Within ωB97X-D3(BJ), gaseous RuH2(cod)(CO)2 (cod: 1,5-cyclooctadiene) is found to have a magnitude of the dipole moment of 3.86 D. Within PBE0-D3(BJ), gaseous Nb(vinyl)Cl4 is found to have a permanent electric dipole moment of 1.68 D, a HOMO level of -8.33 eV, a calculated H-L gap of 4.52 eV, a ZPE of 123.2 kJ mol⁻¹, an absolute entropy at 298 K (standard state) of 439 J/(mol K) and a harmonic frequency of the mode with the highest IR intensity of 399 1/cm. gaseous YCp3(OMe2) was studied in PBE0-D3(BJ), where its permanent electric dipole moment equals 4.03 D, its HOMO level equals -5.33 eV, its calculated H-L gap equals 4.88 eV, its ZPE equals 877.8 kJ mol⁻¹, its absolute entropy at 298 K (standard state) equals 597 J/(mol K) and its harmonic frequency of the mode with the highest IR intensity equals 797 1/cm. Within ωB97M-V without VV10//ωB97X-D3(BJ), gaseous Hf(NEt2) (name: (diethylamido)hafnium) is found to have a permanent electric dipole moment of 1.32 D.